Computed values

Task: estimate the hybrid DFT (HSE06) result for monoclinic Ge1 Se2 Sr1 (No. 14).
Answer: calculated smallest direct gap 1.99 eV and calculated band gap with SOC 1.98 eV

Task: estimate the hybrid DFT (HSE06) result for BiSnSe2I (Pnma).
Answer: calculated smallest direct gap 1.45 eV and calculated band gap with SOC 0.88 eV

Task: estimate the HSE06+D3 result for monoclinic As1 Sb1 Se3 (No. 14).
Answer: calculated smallest direct gap 1.60 eV, calculated band gap with SOC 1.31 eV, ρ 5.76 g cm⁻³ and energy above the convex hull of competing phases 23 meV atom⁻¹

Task: estimate the hybrid DFT (HSE06) result for SrGaAsO (P63mc).
Answer: calculated smallest direct gap 2.23 eV